Calculated properties

AlAgCu₄ [Pm, no. 6] by DFT-PBE => average distance from Cu to its 12 nearest neighbors 2.672 Å, average distance from Ag to its 12 nearest neighbors 2.709 Å
Cu5Al [P2/m] by DFT-PBE => average distance from Cu to its 12 nearest neighbors 2.594 Å